Calculated properties

According to HSE06+D3(BJ), Pt2ZrS3Se3 (space group Cm) has an electron effective mass of 0.43 electron masses.

At the r2SCAN+D3(BJ) level, GaSbSe4 (space group P-42c) shows an electron effective mass of 1.06 electron masses.

At the PBEsol level, ZnCdCa2Te2Se2 (space group Pmm2) shows an electron effective mass of 0.19 electron masses.

At the r2SCAN+D3(BJ)-ATM level, SnThK2Se3S (space group Pm) shows an electron effective mass of 0.94 electron masses.

According to r²SCAN, BeNaAs (space group P4/nmm) (remark: doubtful) has an electron effective mass of 0.37 electron masses.

At the r2SCAN+D3(BJ)-ATM level, CdInAlO4 (space group Imma) shows an electron effective mass of 0.26 electron masses.

According to TM, CdCsP (space group P4/nmm) has an electron effective mass of 0.30 electron masses.

According to AM05, RuTiLiAs (space group F-43m) (remark: doubtful) has an electron effective mass of 0.73 electron masses.

At the HISS+SOC level, Ba4P2S (space group Cmce) shows an electron effective mass of 0.27 electron masses.

At the r2SCAN+rVV10 level, TlSrFCl2 (space group P21/m) shows an electron effective mass of 0.69 electron masses.

At the PBEsol level, CsClF2 (space group Pnnm) (remark: doubtful) shows an electron effective mass of 3.33 electron masses.

According to optPBE-vdW, CdBaO2 (space group P3121) has an electron effective mass of 0.42 electron masses.

According to r2SCAN+rVV10, SnK2SeTe (space group P21/m) has an electron effective mass of 0.35 electron masses.

At the r2SCAN+rVV10 level, InSbS3 (space group Pmn21) shows an electron effective mass of 0.43 electron masses.

According to PBEsol, Zn2As3Br (space group C2/c) has an electron effective mass of 0.25 electron masses.

At the r2SCAN+D3(BJ)-ATM level, BaBiBO4 (space group C2/m) shows an electron effective mass of 0.77 electron masses.